Al<sub>4</sub>NP<sub>2</sub>As (space group Pmm2) by GGA-PBEsol → formation energy from the elements -0.61 eV per atom
Fe<sub>7</sub>Pb (space group I4/mmm) by optB86b-vdW → net magnetic moment μ 2.01 μ_B/atom
TaNb<sub>4</sub>Ru<sub>5</sub> (space group P2/m), 7.5 GPa by r²SCAN → longest Ta–X distance (X = first-shell neighbor) 2.641 Å, ΔV/V<sub>0</sub> -2.791 %
BaAg<sub>2</sub>Si (space group R3m) by HSE → theoretical energy gap 0.00 eV
CoPd3GeSi3 (space group Pm) by GGA-PBEsol → formation energy from the elements -0.58 eV per atom
YBr3 (space group R-3) by MACE-MPA-0+D3(BJ) (machine-learned potential) → bulk modulus B 12 GPa
Co<sub>2</sub>AuCu<sub>2</sub>In (space group P3m1) by GGA-PBEsol → volume per atom 13.4 Å³/atom
NaBaAgHfS<sub>4</sub> (space group I-4) by MACE-MPA-0 (machine-learned potential) → volume per atom 26.6 Å³/atom
La<sub>2</sub>Ti<sub>2</sub>SiO<sub>9</sub> (space group C2/m) by r²SCAN (remark: doubtful) → harmonic average of the effective mass of holes over crystal directions 2.817 mₑ
PuNTe (space group P4/nmm), +3% (001) biaxial strain by SevenNet-l3i5 (machine-learned potential) → volume per atom 19.3 Å³/atom
LaNiAl (space group P-62m), +0.8% (0001) biaxial strain by GGA-PBEsol → electronic DOS in a window of about ±0.2 eV centered on the Fermi energy 0.729 states/eV per atom, strain energy per atom 0.688 meV atom⁻¹, average in-plane stress (σ<sub>xx</sub> + σ<sub>yy</sub>)/2 (tensile > 0) 0.602 GPa
Mg<sub>3</sub>YTe<sub>4</sub> (space group Cmmm), +3% biaxial strain parallel to (001), zero out-of-plane strain by r²SCAN → reflectivity at 589 nm 19.52 %, real refractive index (589 nm) 2.564, Im(ñ) at 589 nm 0.202, real refractive index (193 nm) 1.302, Im(ñ) at 193 nm 2.238
Cs2TcF6 (space group P-3m1) by TASK → electronic DOS in a window of about ±0.2 eV centered on the Fermi energy 1.851 states/eV per atom
MnCu<sub>4</sub>ZnAlGa (space group P4/mmm), same cell size and shape as MnCu<sub>4</sub>ZnInGa by GGA-PBEsol → electronic DOS in a window of about ±0.2 eV centered on the Fermi energy 0.364 states/eV per atom, DOS spin polarization near E<sub>F</sub> -20.51 %, maximum atom-resolved spin moment 3.447 μB
Ti<sub>2</sub>MoNi (space group Fm-3m) by r²SCAN → electronic DOS in a window of about ±0.2 eV centered on the Fermi energy 0.489 states/eV per atom, average electron speed at the Fermi level 3.492 10⁵ m/s
W<sub>6</sub>PtNi (space group P4/mmm) by GGA-PBEsol → formation energy from the elements 0.08 eV per atom